Calculated properties

1. AgMg2AlTe4 in I-42m, #121: a search for surface states (r2SCAN+rVV10) (remark: may differ on a face or cut of like energy) calculated energy depth to which empty surface states extend into the bandgap 0.14 eV, calculated extent of occupied surface states into the band gap 0.00 eV, calculated portion of the bandgap spanned by surface states 0.14 eV
2. sinhalite (MgAlBO4): a search for surface states (r2SCAN) (remark: may differ on a face or cut of like energy) calculated energy depth to which empty surface states extend into the bandgap 2.30 eV, calculated extent of occupied surface states into the band gap 0.48 eV, calculated portion of the bandgap spanned by surface states 2.78 eV
3. CaFe2O4-type BaHo2O4: a search for surface states (r2SCAN) (remark: may differ on a face or cut of like energy; 4f levels left out) calculated energy depth to which empty surface states extend into the bandgap 0.37 eV, calculated extent of occupied surface states into the band gap 0.21 eV, calculated portion of the bandgap spanned by surface states 0.57 eV
4. B in Pnnm: a search for surface states (r2SCAN) (remark: may differ on a face or cut of like energy) calculated energy depth to which empty surface states extend into the bandgap 0.66 eV, calculated extent of occupied surface states into the band gap 0.29 eV, calculated portion of the bandgap spanned by surface states 0.95 eV
5. ordered In0.125Ga0.875Sb in F-43m, #216: a search for surface states (r2SCAN+rVV10) calculated energy depth to which empty surface states extend into the bandgap 0.00 eV, calculated extent of occupied surface states into the band gap 0.00 eV, calculated portion of the bandgap spanned by surface states 0.00 eV
6. AgCuCdSiTe4 in I-4, #82: a search for surface states (r2SCAN) (remark: may differ on a face or cut of like energy) calculated energy depth to which empty surface states extend into the bandgap 0.00 eV, calculated extent of occupied surface states into the band gap 0.00 eV, calculated portion of the bandgap spanned by surface states 0.00 eV
7. Zn3BeSe4 in I-42m, #121: a search for surface states (r2SCAN) (remark: may differ on a face or cut of like energy) calculated energy depth to which empty surface states extend into the bandgap 0.00 eV, calculated extent of occupied surface states into the band gap 0.01 eV, calculated portion of the bandgap spanned by surface states 0.01 eV
8. Tl2HgSiSe4 in I-42m, #121: a search for surface states (r2SCAN+rVV10) (remark: may differ on a face or cut of like energy) calculated energy depth to which empty surface states extend into the bandgap 0.00 eV, calculated extent of occupied surface states into the band gap 0.00 eV, calculated portion of the bandgap spanned by surface states 0.00 eV
9. CaY2O4 in Fd-3m: a search for surface states (r2SCAN) calculated energy depth to which empty surface states extend into the bandgap 0.56 eV, calculated extent of occupied surface states into the band gap 0.45 eV, calculated portion of the bandgap spanned by surface states 1.01 eV
10. Mg2SnO4 in Pbam, #55: a search for surface states (r2SCAN) calculated energy depth to which empty surface states extend into the bandgap 0.00 eV, calculated extent of occupied surface states into the band gap 0.06 eV, calculated portion of the bandgap spanned by surface states 0.06 eV
11. BaNd2ZnO5 in I4/mcm: a search for surface states (r2SCAN) (remark: may differ on a face or cut of like energy; 4f levels left out) calculated energy depth to which empty surface states extend into the bandgap 0.00 eV, calculated extent of occupied surface states into the band gap 0.00 eV, calculated portion of the bandgap spanned by surface states 0.00 eV
12. rhombohedral BiAlO3 in R3c: a search for surface states (r2SCAN) (remark: a learned potential puts a cut that couldn't be used 0.26 J/m² lower) calculated energy depth to which empty surface states extend into the bandgap 0.29 eV, calculated extent of occupied surface states into the band gap 0.04 eV, calculated portion of the bandgap spanned by surface states 0.34 eV